β-GaS (P63/mmc), started as P63/mmc by GGA-PBEsol (remark: doubtful: it includes the strain energy of another functional's geometry) → energy relative to the P-6m2 structure -0.42 meV/atom
TiNbN2 (P4/mmm) by MACE-MPA-0 (machine-learned potential) → energy relative to the P-6m2 structure -72.42 meV/atom
orthorhombic InGaN₂ (Pna2₁, #33) by GFN1-xTB (tight binding) → energy relative to the P-6m2 structure -242.2 meV/atom
SiSb (P63/mmc) by GGA-PBE → energy relative to the P-6m2 structure -322.9 meV/atom
CoPd (R-3m) by MACE-MPA-0 (machine-learned potential) → energy relative to the P-6m2 structure -2.07 meV/atom
MgZnO2 (R-3m) by GGA-PBEsol → energy relative to the P-6m2 structure -6.54 meV/atom
rhombohedral TiAl (R3̄m, #166) by SCAN (remark: doubtful: it includes the strain energy of another functional's geometry) → energy relative to the P-6m2 structure 73.05 meV/atom
rock-salt GaTe by PET-MAD-S 1.6 (machine-learned potential) (remark: doubtful: it includes the strain energy of another functional's geometry) → energy relative to the P-6m2 structure 216.4 meV/atom
hexagonal SiC (P6̄m2, #187), started as WC type by LAK (remark: doubtful: it includes the strain energy of another functional's geometry) → energy relative to the P-6m2 structure 1096 meV/atom
orthorhombic ScAlN₂ (Pna2₁, #33) by r²SCAN+rVV10 → energy relative to the P-6m2 structure -110.5 meV/atom
tetragonal InGaS₂ (I4/mcm, #140), started as I4/mcm by PET-OMAD-S (machine-learned potential) (remark: doubtful: it includes the strain energy of another functional's geometry) → energy relative to the P-6m2 structure 23.05 meV/atom
tetragonal InGaSe₂ (P4/ncc, #130) by rev-vdW-DF2 → energy relative to the P-6m2 structure -4.06 meV/atom